Calculated properties

1. bare GaN(10-10), N atom (bonded to 2 C and Si, and to Ga of the surface) of intact adsorbed SiH3(NiPr2), coverage 1.01 per nm²: r2SCAN ΔSCF on r2SCAN+rVV10 geometries (remark: not checked against measurements; at best metastable, as a reacted form is lower) N 1s core-level shift (CLS) referenced to N coordinated by 2 C and Si in gas-phase SiH₃(NiPr₂) 0.93 eV, N 1s initial-state shift with respect to N bound to 2 C and Si in the gas-phase SiH₃(NiPr₂) molecule 2.70 eV, screening (final-state) component of the N 1s XPS shift relative to N bonded to 2 C and Si in free SiH₃(NiPr₂) molecules -1.77 eV
2. clean (100) surface of silicon with p(2×2) ordering of buckled dimers, N atom (bonded to 2 C and Ta) of intact adsorbed Ta(NtBu)(NEt2)3, at a coverage of 0.42/nm²: HSE06 ΔSCF on r2SCAN+rVV10 geometries (remark: not checked against measurements; at best metastable, as a reacted form is lower) N 1s core-level shift relative to N bonded to 2 C and Ta in gas-phase Ta(NtBu)(NEt2)3 0.42 eV
3. (101̄0) surface of β-Si₃N₄ with NH₂ and NH coverages of 4.5 and 4.5 nm⁻², N atom (bonded to 2 C and Hf; one of 4 alike) of intact adsorbed Hf(NMe2)4, at a coverage of 0.76/nm²: PBEsol ΔSCF on r2SCAN+rVV10 geometries (remark: not checked against measurements) N 1s core-level shift with respect to N bound to 2 C and Hf in gas-phase Hf(NMe2)4 -2.08 eV